Q: What does r2SCAN+rVV10 give for TiPS (Immm)?
A: The mean density of states in a window of roughly ±0.2 eV centred on EF is 0.165 states/eV per atom.

Q: What does SevenNet-0 (machine-learned potential) give for ZrTi3B2S2 (P3m1)?
A: The average volume per atom is 14.0 Å³ per atom.

Task: estimate the GGA-PBEsol result for Pt2CuB (Imma).
Answer: mean density of states in a window of roughly ±0.4 eV centred on EF 0.342 states/eV per atom, Hill shear modulus 33.40 GPa, aggregate Young's modulus Y (VRH) 94.91 GPa, highest Gamma-point phonon wavenumber of the calculated cell 468.2 cm^-1, Poisson's ratio (Hill) 0.421 and polycrystalline P-wave velocity 3.968 km s⁻¹

Q: What does GGA-PBEsol give for ZnMgLi2H6 (R3)?
A: The elastic-constant Debye temperature TD is 608.1 K.

Q: What does r2SCAN+rVV10 give for In4Ni3Cu (Im-3m)?
A: The average volume per atom is 15.2 Å³ per atom.

Task: estimate the B1WC result for Ag2MgSiTe4 (I-42m).
Answer: calculated min. direct gap 1.431 eV

Q: What does r²SCAN give for Al5Ga2P4As3 (R3m)?
A: The ΔEf is -0.63 eV per atom.

Task: estimate the GGA-PBEsol result for In4GaAs3Sb2 (R3m) (at 1.5 GPa).
Answer: average volume per atom 28.8 Å³ per atom

Q: What does HSE give for CoV3Hf2 (R-3m) (uniaxially strained by +2% along [11-20])?
A: The mean density of states in a window of roughly ±0.2 eV centred on EF is 0.303 states/eV per atom, the strain energy per atom is 3.131 meV per atom and the axial stress under uniaxial loading (tensile positive) is 3.390 GPa.

Q: What does HSE give for CdNaCs2F6 (Fm-3m)?
A: The wavenumber of the lowest-lying optical phonon at the Brillouin zone centre (negative if imaginary) is -109.9 cm^-1.

Task: estimate the HSE03 result for ZnCaPN (P4/nmm) (remark: without LO-TO splitting).
Answer: top zone-centre optical mode 928 cm^-1

Task: estimate the HSE result for SnLa4Se3 (I4/mmm).
Answer: calculated bandgap energy 0.00 eV